First-principles data

HfZrO4 (P21), Zr-site Ca (Ca_Zr), an ordered alloy
functional: r²SCAN
shortest Ca–O bond length, q = -1: 2.24 angstrom
off-center distance of the Ca dopant, charge state -1: 0.07 angstrom